{"compound": "[Sn(C5H7O2)(OH)(H2O)] in water", "system": "seesaw, singlet, ligand bound by 2 carbonyl O; ligand, in any protonation state: acetylacetonate", "method": "B3LYP-D4/C-PCM with 12 explicit outer waters", "mean bond length from Sn to the ligand's carbonyl O [Å]": 2.266, "mean bond length from Sn to hydroxide [Å]": 2.092, "mean bond length from Sn to water [Å]": 2.761, "number of hydrogen bonds donated to the outer waters": 3, "number of hydrogen bonds accepted from the outer waters": 5}